Simulation summary

Crystal, Functional, Formation enthalpy [eV/atom], experimental value
rhombohedral potassium iodate, r2SCANh, -1.0, "KIO3 (P1): formation enthalpy -508.2 kJ/mol, or -1.053 eV/atom (298 K)"
defect stannite HgIn2Te4, vdW-DF3-opt2, -0.2, -